DFT results

LAK on r²SCAN geometries predicts that an O atom (bonded to 1 In, 2 Ga and 1 Zn; 2.63 Å from the defect) at interstitial H (charge -1; as H on metal; nearest metals In at 1.7 Å, Ga at 2.6 Å, In at 2.7 Å, Ga at 2.8 Å and Zn at 2.8 Å) in a-InGaZnO (In:Ga:Zn = 1:4:1) (remark: such values missed their lab check; a learned potential made the glass; usually not the lowest form at this charge; the sign means little, as η is near 1) has an electric quadrupole coupling constant C_Q of the O-17 nucleus of -2.83 MHz.